Calculated properties

When the band of the Si-B stretch of BH2 bonded to two Si (mixed with the motion of the slab's own bonds; the lower in wavenumber of 2 such; one mode per cell) at the reacting site after the step BH3(g) + H* → BH2* + H2(g) (at a surface Si atom) on H-covered Si(001)-2×1 (2.4 nm² cell) is calculated with PBEsol (remark: the product may have lower forms), the harmonic normal-mode frequency is 487 cm⁻¹.
When the band of the rock of CH3 bonded to Si (the 2nd highest in wavenumber of 3 such; one mode per cell) at the reacting site after the step O-H* + SiMe3Cl → O-SiMe2Cl* + CH4 on amorphous SiO2 slab bearing 4.1 OH per square nanometer of surface (in-plane cell area of 1.5 nm²) is calculated with r2SCAN+rVV10 (remark: such values missed their lab check in r2SCAN+rVV10; one small patch, and a learned potential made the glass; the product may have lower forms), the harmonic normal-mode frequency is 753 cm⁻¹ and the harmonic wavenumber after deuteration (H → D) is 586 cm⁻¹.
When the band of the bend of NH bonded to two Si (the highest in wavenumber of 3 such; one mode per cell) at the reacting site after the step N-H* + SiMe3Cl → N-SiMe2Cl* + CH4 on β-Si3N4(0001) covered with NH2 (6.0 nm⁻²) and NH (6.0 nm⁻²) (in-plane cell area of 1.5 nm²) is calculated with r2SCAN+rVV10 (remark: such values missed their lab check in r2SCAN+rVV10; the product may have lower forms), the harmonic normal-mode frequency is 1288 cm⁻¹.
We ran RPBE at r2SCAN's lattice on the Al_Hf–H_i complex in baddeleyite-type hafnium dioxide (charge -2, C1 symmetry, local vibrational mode: the 3rd highest of 3) and found that its mode frequency (harmonic) is 985 cm⁻¹.